| formula | space group | case | method | remark | result |
|---|---|---|---|---|---|
| gas-phase dissociative ionization e⁻ + InH2(OEt) → InH(OEt) + H⁺ + 2 e⁻ | - | - | r²SCAN-D4//ωB97X-D3(BJ) | not checked against measurements | thermochemical threshold energy at 0 K 16.40 eV |
| Al(NEt2)3 adsorbed on α-cristobalite SiO2(101) with 4.9 single silanols per nm² | - | molecular adsorption, coverage 0.61 nm⁻² | r²SCAN+rVV10 | at best metastable, as a reacted form is lower in r2SCAN+rVV10 | net Bader charge on the adsorbate 0.21 e; vacuum level shift on adsorption -0.43 eV |
| gas-phase fragmentation of CF₃OH⁺ to F⁺ and neutral CF₂OH | - | parent molecule: trifluoromethanol | ωB97M-V//ωB97X-D3(BJ) | not checked against measurements | dissociation energy at 0 K 10.10 eV |
| a free-standing (010) film of 4 cation layers cut from polar orthorhombic (Pca21) Hf0.5Zr0.5O2 | - | polar axis c, Hf and Zr in alternate planes, with 2 H2O taken up on each face per 27 Å² cell | r²SCAN on r²SCAN+rVV10 geometries | the same calculation in r2SCAN+rVV10 missed its lab check | surface energy (mean of both faces, relative to the crystal and free H2O at 0 K) -0.14 J/m2; energy change from the bare film (per H2O taken up, negative if favorable) -1.727 eV |
| BN | F4̄3m | point defect C(N), charge 0, spin 1/2, about C3v symmetry, nucleus: N with 4 B at 1.53 to 1.58 Å, 2.62 Å from the atom with the most spin, mean of 3 alike | DFT-HSE06 | - | net p spin on the atom (in its PAW sphere) 0.031 electrons |
| N dangling bond (backed by two Si) near the interface of Si₃N₄ on the polar faces of Al₀.₂₅Ga₀.₇₅N | - | 4.8 Å into the amorphous Si3N4 from interface 2, the N face, (000-1), of Al0.25Ga0.75N against Si3N4, total charge 0, reaction: N• + H2 → N-H + H | RPBE + transition-state theory with a kT/h prefactor | one path at one site in one model; not checked against measurements | log10 of the zero-point-corrected reverse rate per second (at 125 °C) 10.3; log10 of the zero-point-corrected reverse rate per second (at 400 °C) 11.6 |
| amorphous indium gallium zinc oxide with an atomic ratio of In:Ga:Zn = 2:1:2 | - | O atom (neighbours Ga at 1.83 Å (which has 4 O), Ga at 1.86 Å (5 O), Zn at 2.11 Å (5 O); 3.39 Å from the defect) at an O vacancy (charge 0; the missing O was bonded to 2 In and 2 Zn; nearest metals In at 2.0 Å, In at 2.2 Å, Zn at 2.6 Å, Zn at 3.1 Å and In at 3.7 Å) | HSE06 on r²SCAN geometries | such values missed their lab check; a learned potential made the glass; it may ionize in a larger cell | quadrupole coupling C_Q of ¹⁷O 3.78 MHz; field-gradient asymmetry η 0.39 |
| B2 LuZn | Pm3̄m | DFT-r2SCAN optimised crystal structure | LAK + Boltzmann transport with a constant mean free path | not checked against measurements | transverse orbital magnetoresistance Δρ/ρ (averaged over three axes, with field times mean free path at 100 T nm) 1.3 %; transverse orbital magnetoresistance Δρ/ρ (averaged over three axes, with field times mean free path at 1000 T nm) 22 %; longitudinal orbital magnetoresistance Δρ/ρ (averaged over three axes, with field times mean free path at 100 T nm) 0.25 %; longitudinal orbital magnetoresistance Δρ/ρ (averaged over three axes, with field times mean free path at 1000 T nm) 5.0 % |